Computed values

According to r²SCAN, He bound to the Ta vacancy in TaN (P-6m2) (remark: not checked against measurements) has a log10 of the vacancies per host atom needed to trap half of the He (100 °C) of -56.5, a log10 of the vacancies per host atom needed to trap half of the He (400 °C) of -31.7 and a log10 of the vacancies per host atom needed to trap half of the He (800 °C) of -20.2.